| Formula | Space group | Functional | Result |
|---|---|---|---|
| V4WMn | P2/m | r2SCAN | resistivity–mean free path product along the worst axis 13.0 ×10⁻¹⁶ Ω m² |
| FeSi3 | P21/m | r2SCAN | resistivity–mean free path product along the worst axis 125 ×10⁻¹⁶ Ω m² |
| La6As5Se | C2/m | r2SCAN+rVV10 | resistivity–mean free path product along the worst axis 43.4 ×10⁻¹⁶ Ω m² |
| AuPt2Ir | R-3m | r2SCAN | resistivity–mean free path product along the worst axis 12.1 ×10⁻¹⁶ Ω m² |
| LaYIrGe2 | C2/m | r2SCAN | resistivity–mean free path product along the worst axis 40.1 ×10⁻¹⁶ Ω m² |
| SnTmGe | Cmcm | r2SCAN | resistivity–mean free path product along the worst axis 24.8 ×10⁻¹⁶ Ω m² |
| Ta3S4 | P63/m | r2SCAN | resistivity–mean free path product along the worst axis 149 ×10⁻¹⁶ Ω m² |
| NiCu | Pnma | r2SCAN | resistivity–mean free path product along the worst axis 12.1 ×10⁻¹⁶ Ω m²; degree of transport spin polarisation 77 % |